indium zinc oxide (amorphous, 2 In per 1 Zn), In atom (bonded to 6 O at 2.09 to 2.26 Å), defect-free quenched configuration #6 by r2SCAN (remark: such values missed their lab check, which had only other elements; a learned potential made the glass) => quadrupole coupling C_Q of ¹¹⁵In 190 MHz, field-gradient asymmetry η 0.84
indium gallium oxide (amorphous, 2 In per 1 Ga), In atom (bonded to 6 O; 3.32 Å from the defect) at interstitial H (charge -1; as a hydroxyl; nearest metals In at 2.5 Å, Ga at 2.6 Å, In at 2.6 Å, In at 2.7 Å and In at 3.3 Å) by HSE06 on r2SCAN geometries (remark: such values missed their lab check, which had only other elements; a learned potential made the glass; metals trap two of the electrons, and in HSE06 such forms are almost never as stable as charge +1) => quadrupole coupling C_Q of ¹¹⁵In 120 MHz
indium zinc oxide (amorphous, 5 In per 1 Zn), In atom (neighbours O at 2.03, 2.03, 2.16, 2.21 and 2.30 Å; nearest metal In at 3.11 Å; 2.54 Å from the defect) at interstitial H (charge +1; as a hydroxyl; nearest metals In at 2.5 Å, In at 2.6 Å, In at 2.7 Å, In at 2.8 Å and Zn at 2.9 Å) by LAK on r2SCAN geometries (remark: such values missed their lab check, which had only other elements; a learned potential made the glass) => quadrupole coupling C_Q of ¹¹⁵In -322 MHz, field-gradient asymmetry η 0.49
amorphous In-Ga-Zn oxide (In:Ga:Zn = 3:2:1), In atom (neighbours O at 2.05, 2.10, 2.15, 2.17, 2.18 and 2.47 Å; nearest metal Ga at 3.20 Å; 3.32 Å from the defect) at interstitial H (charge +1; as a hydroxyl; nearest metals Ga at 2.4 Å, In at 2.6 Å, Ga at 2.7 Å, Ga at 2.7 Å and In at 3.2 Å) by LAK on r2SCAN geometries (remark: such values missed their lab check, which had only other elements; a learned potential made the glass) => quadrupole coupling C_Q of ¹¹⁵In 236 MHz, field-gradient asymmetry η 0.19
In$_{2}$O$_{3}$ in the amorphous state, In atom (bonded to 6 O; 3.80 Å from the defect) at an O vacancy (charge 0; the missing O was bonded to 4 In; nearest metals In at 1.7 Å, In at 2.2 Å, In at 2.3 Å, In at 2.6 Å and In at 3.8 Å) by HSE06 on r2SCAN geometries (remark: such values missed their lab check, which had only other elements; a learned potential made the glass; it may ionize in a larger cell; includes a lasting rearrangement of the glass) => quadrupole coupling C_Q of ¹¹⁵In 165 MHz